At the PBEsol level, LiLa2TaO6 in P21/c (+1% biaxial strain in the (001) plane) (remark: doubtful) shows a m_h* (harmonic average over directions) of 2.071 m_e. At the PBE level, GeTeO4 in Cmmm shows a m_h* (harmonic average over directions) of 0.541 m_e. At the PBEsol level, Pt3Cd3Sn2 in Pm (uniaxially strained by +3% along [001]) (remark: doubtful) shows a lattice parameter c of 6.441 Å and a longest Sn bond length in the first coordination shell of 2.963 Å. According to LDA, Al3As2Sb in Imm2 (+3.38% [100]/[001] shear strain) has a m_h* (harmonic average over directions) of 0.195 m_e. At the PET-MAD-S 1.6 (machine-learned potential) level, AuCoAs2 in P-3m1 (+1.5% biaxial strain in the (10-10) plane) shows a mean in-plane normal stress in the tension-positive convention of 1.510 GPa. At the PET-OMat-S (machine-learned potential) level, Nb3Ru3SnGeSi2 in Pm (remark: without LO-TO splitting) shows an ω_max(Γ) of 433 cm-1. According to r2SCAN, Mn2ZnS3 in C2/m (atomic ordering with C2/m symmetry) (remark: not the ground state) has a density of states within about 0.4 eV of the Fermi energy of 0.140 states/eV per atom, a near-E_F spin polarization of 30.23 % and a largest on-site spin moment of 4.311 μ_B. According to optB86b-vdW, InBP2 in P-4m2 (ε_biax = +4.5% in the (001) plane) has a calculated energy gap of 0.00 eV.